Calculated properties

[ωB97M-V/SMD//B3LYP-D4] second transition state in the aqueous cleavage of the Si-O bond of Si(OH)F2-OH by two HF, 3 further explicit waters, etchant at 1 mol/L, its parts already together, associative path; at this point: H transfer: Si-O Wiberg bond order (bond to the leaving group) = 0.61, intrinsic atomic orbital (IAO) charge on the Si center = 2.04 e, IAO charge q(O) of the leaving atom = -0.78 e